Simulation summary

Within r²SCAN, ZnInAlS4 (space group I-4) is found to have an atomic volume of 22.7 Å^3/atom. LaPtAlN (space group P4/nmm) was studied in r²SCAN, where its atomic volume equals 17.5 Å^3/atom. TlMn3(BO3)4 (space group C2) was studied in r²SCAN+U, where its atomic volume equals 10.0 Å^3/atom. Within r²SCAN+rVV10, C24H28I2N4Pd (space group P-1) is found to have an atomic volume of 10.6 Å^3/atom. Within r²SCAN+rVV10, C11H16BrClNOPt (space group P-1) is found to have an atomic volume of 10.1 Å^3/atom. Within r²SCAN, ZrMnFe (space group Imma) is found to have an atomic volume of 15.3 Å^3/atom. Within r²SCAN+rVV10, Cs2Pu3Se6 (space group C2/m) is found to have an atomic volume of 35.8 Å^3/atom. Within r²SCAN, Pd2Se (space group C2/c) is found to have an atomic volume of 16.5 Å^3/atom. Ca3Cu2Al2 (space group Pbcm) was studied in r²SCAN, where its atomic volume equals 22.9 Å^3/atom. Within r²SCAN, Sc2IrIn8 (space group P4/mmm) is found to have an atomic volume of 22.2 Å^3/atom. Within r²SCAN, LaPt2In (space group R-3m) is found to have an atomic volume of 22.4 Å^3/atom. BaAu2Ga3 (space group P6/mmm) was studied in r²SCAN, where its atomic volume equals 21.4 Å^3/atom.